r²SCAN predicts that interstitial Nb in amorphous Ta₅₀N₃₂O₁₈ (relaxed from the largest voids, mean over sites) (remark: a learned potential made the glass) has a Bader charge of Nb (at the easiest hop's saddle) of 1.76 e, a Bader volume of Nb (at the easiest hop's saddle) of 13.4 Å³, a magnetic moment of Nb (at the easiest hop's saddle) of 0 μB and a distance from Nb to its nearest atom (at the easiest hop's saddle) of 1.94 Å.
r²SCAN gives Nbᵢ migration in trimolybdenum silicide [Pm-3n] a Bader charge of Nb (at the transition state) of 0.35 e, a magnetic moment of Nb (at the transition state) of 0 μB, a relaxation volume (at the transition state) of 28.1 Å³, a shortest Nb-Mo distance (at the transition state) of 2.19 Å and a shortest Nb-Si distance (at the transition state) of 2.49 Å.
r2SCAN+rVV10 predicts that one Nb atom on free-standing monolayer 1H-MoTe2 with two Te vacancies, one in each face and as close as they can be (where it lands) has a Bader charge of Nb of 0.66 e, a Hirshfeld moment of Nb of 0.03 μB, a net spin moment of 1 μB and a shortest Nb-Mo distance of 2.50 Å.